Computed values

pre-reaction complex of the gas-phase protolysis W(OH)3F3 + H2O → W(OH)4F2 + HF, singlet by PW6B95-D3(BJ)//ωB97X-D3(BJ) (remark: not checked against measurements) => enthalpy at 298 K relative to the separated reactants -36.5 kJ/mol
gas-phase protolytic ligand exchange between GaF3 and (CH3)3CNH2 forming Ga((CH3)3CNH)F2 and HF by collision-limit rate theory on r2SCAN-D4//ωB97X-D3(BJ) (remark: the same calculation in ωB97M-V missed its lab check on rates; no saddle was found, and the real rate may be far lower; the pair may be trapped as a complex) => log10 of an upper bound on the rate constant in cm³ molecule⁻¹ s⁻¹ (100 °C, high-pressure limit) -12.9, log10 of an upper bound on the rate constant in cm³ molecule⁻¹ s⁻¹ (200 °C, high-pressure limit) -12.3, log10 of an upper bound on the rate constant in cm³ molecule⁻¹ s⁻¹ (300 °C, high-pressure limit) -11.9, log10 of an upper bound on the rate constant in cm³ molecule⁻¹ s⁻¹ (400 °C, high-pressure limit) -11.6
Al2O3 on GaN(0001), added F atom (bonded to 1 Al at 1.82 Å and 1 Ga at 1.91 Å with an angle of 137°; 0.8 Å into the amorphous Al2O3 from the interface at the Ga face (0001) of GaN) at an O vacancy with added 2 F (charge 0; 0.7 Å into the amorphous Al2O3 from the interface at the Ga face (0001) of GaN) in a stack by PBEsol ΔSCF on HSE06 geometries (remark: atoms' shifts narrowly missed their lab check; one small model of the interface; the glass has partly ordered) => core-level F 1s binding energy (from the valence band maximum of GaN, calibrated to one measured line) 684.36 eV
amorphous indium gallium oxide with an atomic In:Ga ratio of 1:1, O atom (bonded to 3 In; 2.45 Å from the defect) at an O vacancy holding two H (charge +2; as one H on metal and a hydroxyl; the missing O was bonded to 2 In and 2 Ga; nearest metals Ga at 2.0 Å, In at 2.3 Å, Ga at 2.3 Å, In at 3.0 Å and In at 3.3 Å) by LAK on r2SCAN geometries (remark: such values missed their lab check; a learned potential made the glass) => quadrupole coupling C_Q of ¹⁷O 3.82 MHz